| Crystal | Space group | Functional | Remark | Formation energy referenced to the Pm-3m phases of CsPbBr3 and CsPbCl3 [meV/atom] |
|---|---|---|---|---|
| Br2ClCsPb | P4/mmm | PBEsol | doubtful: the cell and its end members may not have kept one structure | 1.110 |
| CsPbBrCl2 | P4/mmm | LDA | doubtful: the cell and its end members may not have kept one structure | 1.582 |